The band of the rock of SiH3 bonded to Ge (2 modes per cell) at the reacting site after the step SiH3CH3(g) → SiH3* + CH3* (at the two atoms of one dimer (bare Ge and bare Ge)) on Si(001)-(2×1):H surface (termination intact outside the sites involved) (2.4 nm² surface cell) was studied in r2SCAN+rVV10 (remark: not checked against measurements; this method's intensities are noisy on Si and Ge, and weak ones by twofold or more; the product may have lower forms), where its infrared intensity (per cell, field normal to the surface) equals 0.6 km/mol. The band of the Ge-H stretch of GeH bonded to three Si (one mode per cell) on Si0.5Ge0.5(100), with OH on each dimer's Si and H on its Ge, on alternate sides of the row (1.2 nm² surface cell) was studied in r2SCAN+rVV10 (remark: not checked against measurements; this method's intensities are noisy on Si and Ge, and weak ones by twofold or more; one random arrangement of the alloy), where its infrared intensity (per cell, field normal to the surface) equals 19 km/mol. Within PBEsol, the band of the bend of OH bonded to two Zr (the lower in wavenumber of 2 such; 2 modes per cell) at the reacting site after the step O-H* + HfCl4 → O-HfCl3* + HCl on ZrO2(-111) (monoclinic, hydroxylated, 4.5 bridging OH/nm²) (1.3 nm² surface cell) (remark: not checked against measurements; the product may have lower forms) is found to have an infrared intensity (per cell, field normal to the surface) of 38 km/mol. The band of the bend of NH bonded to two Si (mixed with the antisymmetric Si-N stretch of NH bonded to two Si; 6 modes per cell) on β-Si3N4(10-10) covered with NH2 (4.5 nm⁻²) and NH (4.5 nm⁻²) (1.3 nm² surface cell) was studied in r2SCAN+rVV10 (remark: not checked against measurements), where its infrared intensity (per cell, field normal to the surface) equals 3.2 km/mol. Within PBEsol, the band of the bend of CH bonded to two C (mixed with the C-C stretch of CH bonded to two C; bend of OH bonded to two Al and Hf; the 2nd highest in wavenumber of 7 such; one mode per cell) at the reacting site after the step O-H* + Hf(MeCp)2Me(OMe) → O-Hf(MeCp)2(OMe)* + CH4 on α-Al2O3(0001) (hydroxylated, bridging OH: 15.3 nm⁻²) (1.4 nm² surface cell) (remark: not checked against measurements; the product may have lower forms) is found to have an infrared intensity (per cell, field normal to the surface) of 18 km/mol. Within rev-vdW-DF2, the band of the bend of GeH bonded to three Ge (2 modes per cell) at the reacting site before the step PH3(g) → PH2* + H* (at two bonded surface atoms (bare Ge and bare Ge)) on Ge(110) covered with hydrogen except at the reacting site (1.4 nm² surface cell) (remark: not checked against measurements) is found to have an infrared intensity (per cell, field normal to the surface) of 1.7 km/mol. Within rev-vdW-DF2, the band of the umbrella of CH3 bonded to C (one mode per cell) at the reacting site after the step O-H* + Si(nPr)(OMe)3 → O-Si(nPr)(OMe)2* + MeOH on α-cristobalite SiO2(101) surface with 4.9 single silanol groups per nm² (1.6 nm² surface cell) (remark: not checked against measurements; the product may have lower forms) is found to have an infrared intensity (per cell, field normal to the surface) of 0.8 km/mol. Within PBEsol, the band of the Al-N stretch of NH bonded to Al and N (mixed with the skeletal bend at NH2 bonded to Al and N; one mode per cell) at the reacting site after the step N2H4(g) → N2H3* + H* (at two bonded surface atoms (bare Al and bare N)) on clean AlN(10-10) (1.2 nm² surface cell) (remark: not checked against measurements; the product may have lower forms; rough, from few k-points) is found to have an infrared intensity (per cell, summed over both in-plane directions) of 65 km/mol. The band of the O-H stretch of hydrogen-bonded OH bonded to two Hf (2 modes per cell) at the reacting site before the step O-H* + Hf(OMe)4 → O-Hf(OMe)3* + MeOH on hydroxylated m-HfO2(-111) surface (OH coverage: 2.3 nm⁻² terminal, 2.3 nm⁻² bridging) (1.3 nm² surface cell) was studied in PBEsol (remark: not checked against measurements), where its infrared intensity (per cell, field normal to the surface) equals 92 km/mol.